DFT results

At the r²SCAN+rVV10 level, Bi1 P1 Sn1 (space group C2/m, monoclinic) shows a ρλ figure of merit along the worst transport axis of 23.5 ×10⁻¹⁶ Ω m².
At the r²SCAN level, Hf1 Ru2 Ta1 (space group P4/mmm, tetragonal) shows a ρλ figure of merit along the worst transport axis of 11.2 ×10⁻¹⁶ Ω m² and a transport spin polarization Pt of 18 %.
At the r²SCAN level, Cu1 In2 Zn1 (space group Amm2, orthorhombic) shows a ρλ figure of merit along the worst transport axis of 11.1 ×10⁻¹⁶ Ω m².
At the r²SCAN level, Ir1 Ta8 (space group I4/mmm, tetragonal) shows a ρλ figure of merit along the worst transport axis of 13.8 ×10⁻¹⁶ Ω m².
According to r²SCAN+rVV10, La8Bi5Sb (space group I-4) has a ρλ figure of merit along the worst transport axis of 60.4 ×10⁻¹⁶ Ω m² and a transport spin polarization Pt of 11 %.
According to r²SCAN, Am4 Cu1 Pd3 (space group Pmm2, orthorhombic) has a ρλ figure of merit along the worst transport axis of 26.0 ×10⁻¹⁶ Ω m² and a transport spin polarization Pt of -24 %.
At the r²SCAN level, Pt3 Rh4 W2 (space group C2/m, monoclinic) shows a ρλ figure of merit along the worst transport axis of 17.4 ×10⁻¹⁶ Ω m².
At the r²SCAN level, SrYGe3 (space group Cmcm) shows a ρλ figure of merit along the worst transport axis of 50.3 ×10⁻¹⁶ Ω m².
At the r²SCAN level, B2 Co5 Nb3 (space group P4/mbm, tetragonal) shows a ρλ figure of merit along the worst transport axis of 30.5 ×10⁻¹⁶ Ω m² and a transport spin polarization Pt of 76 %.
At the r²SCAN level, Cu5 Se2 Te2 (space group C2/m, monoclinic) shows a ρλ figure of merit along the worst transport axis of 34.5 ×10⁻¹⁶ Ω m².
At the r²SCAN level, Ga3 Ir4 Ni1 Y2 (space group P-4m2, tetragonal) shows a ρλ figure of merit along the worst transport axis of 39.8 ×10⁻¹⁶ Ω m² and a transport spin polarization Pt of 13 %.
At the r²SCAN+rVV10 level, Pt1 S5 Ta1 (space group Cmcm, orthorhombic) shows a ρλ figure of merit along the worst transport axis of 461 ×10⁻¹⁶ Ω m².
According to r²SCAN+rVV10, Bi2 Ca1 Pt1 (space group P4/nmm, tetragonal) has a ρλ figure of merit along the worst transport axis of 51.9 ×10⁻¹⁶ Ω m².
According to r²SCAN, Ta3 W2 (space group I4/mmm, tetragonal) has a ρλ figure of merit along the worst transport axis of 9.74 ×10⁻¹⁶ Ω m².
According to r²SCAN, Ca2 In1 Zn6 (space group P-3m1, trigonal) has a ρλ figure of merit along the worst transport axis of 16.6 ×10⁻¹⁶ Ω m².
According to r²SCAN, Au2 Rh1 Sn4 (space group C2/m, monoclinic) has a ρλ figure of merit along the worst transport axis of 22.3 ×10⁻¹⁶ Ω m².